First-principles data

r2SCAN meta-GGA run on Cd3Hg2SeTe4 (No. 160), neutral Cd vacancy defect (next to 4 Te), 40-atom supercell, referenced to the pure elements finished: defect formation energy = 2.5 eV
HSE06 hybrid DFT run on Al6As5Sb (No. 25), neutral As-on-Sb antisite, 48-atom supercell, referenced to the pure elements (remark: doubtful: it includes the strain energy of another functional's geometry) finished: defect formation energy = -0.8 eV
DFT (PBEsol) run on TaW2N3 (P3m1), neutral W vacancy (site 3 of 4), 48-atom cell, from the pure elements finished: defect formation energy = 1.3 eV
DFT (PBEsol) run on Cs3K2AuAs2 (No. 166), neutral Ar interstitial, 32-atom supercell, referenced to the pure elements finished: defect formation energy = 1.5 eV
PET-OMat-S (machine-learned potential) run on InGa6P7 (No. 146), neutral P-on-Ga antisite (site 1 of 2), 28-atom supercell, referenced to the pure elements finished: defect formation energy = 2.6 eV
r2SCAN+D3(BJ)-ATM run on Rb2GeF6 (No. 186), neutral interstitial Rb, 36-atom supercell, referenced to the pure elements (remark: doubtful: it includes the strain energy of another functional's geometry) finished: defect formation energy = 1.4 eV
PET-MAD-S 1.6 (machine-learned potential) run on Sr8Sb5S (No. 82), neutral interstitial Sr, 28-atom supercell, referenced to the pure elements finished: defect formation energy = 0.0 eV
DFT (PBEsol) run on Ba2AgCuTe2F2 (P-4m2), neutral Ag vacancy, 32-atom cell, from the pure elements finished: defect formation energy = 0.1 eV
r2SCAN meta-GGA run on LiAg3I4 (I-42m), neutral Li interstitial, 32-atom cell, from the pure elements finished: defect formation energy = 0.6 eV
MACE-MPA-0 (machine-learned potential) run on SnSi2Ge3 (Pm), neutral Sn vacancy (site 1 of 2), 24-atom cell, from the pure elements finished: defect formation energy = 1.5 eV
DFT-LDA run on IrCoCu2Al6 (No. 156), neutral Co vacancy defect, 40-atom supercell, referenced to the pure elements (remark: doubtful: it includes the strain energy of another functional's geometry) finished: defect formation energy = 2.0 eV
r2SCAN meta-GGA run on CdIn2Se4 (No. 121), neutral Cd vacancy defect, 28-atom supercell, referenced to the pure elements (remark: doubtful: the cell, or its vacuum, may be too small for this result) finished: defect formation energy = 3.1 eV
BEEF-vdW run on Y2Ru3CoSi4 (P-4m2), neutral Ru vacancy (site 2 of 3), 30-atom cell, from the pure elements (remark: doubtful: it includes the strain energy of another functional's geometry) finished: defect formation energy = 2.4 eV
HSE06 hybrid DFT run on Mg4Pd3Au (No. 166), neutral Pd-on-Au antisite, 32-atom supercell, referenced to the pure elements (remark: doubtful: it includes the strain energy of another functional's geometry) finished: defect formation energy = -0.6 eV
optB88-vdW run on ZrAuGe2 (No. 12), neutral interstitial Au, 32-atom supercell, referenced to the pure elements (remark: doubtful: it includes the strain energy of another functional's geometry) finished: defect formation energy = 2.6 eV
r2SCAN meta-GGA run on WIr2Co (No. 38), neutral Co-on-Ir antisite (site 2 of 3), 32-atom supercell, referenced to the pure elements (remark: doubtful) finished: defect formation energy = 0.8 eV
HSE06 hybrid DFT run on YCrPt6 (P4/mmm), neutral Pt vacancy (next to 8 Pt and 4 Y), 32-atom cell, from the pure elements (remark: doubtful: it includes the strain energy of another functional's geometry) finished: defect formation energy = 0.7 eV
DFT (PBEsol) run on La2Pd3AuP4 (No. 115), neutral P-on-Au antisite, 40-atom supercell, referenced to the pure elements finished: defect formation energy = 1.1 eV
DFT (PBEsol) run on In3Al3PAs5 (No. 146), neutral interstitial Al, 24-atom supercell, referenced to the pure elements finished: defect formation energy = 2.1 eV
PET-OMAD-S (machine-learned potential) run on HgIn2S4 (No. 227), neutral S vacancy defect, 28-atom supercell, referenced to the pure elements finished: defect formation energy = 1.6 eV
r2SCAN+D3(BJ)-ATM run on LaTa4O12 (No. 229), neutral interstitial La, 34-atom supercell, referenced to the pure elements finished: defect formation energy = -10.7 eV
PET-MAD-S 1.6 (machine-learned potential) run on Pd6CuBi (P4/mmm), neutral Pd-on-Bi antisite, 32-atom cell, from the pure elements finished: defect formation energy = 1.0 eV
MACE-MPA-0 (machine-learned potential) run on Pd13In3 (No. 38), neutral Pd vacancy defect (site 2 of 7), in the palladium-rich limit, using a cell of 32 atoms finished: defect formation energy = 1.2 eV
DFT (PBEsol) run on In5Ga2P4As3 (No. 8), neutral In vacancy defect (site 2 of 5), 42-atom supercell, referenced to the pure elements (remark: doubtful) finished: defect formation energy = 3.3 eV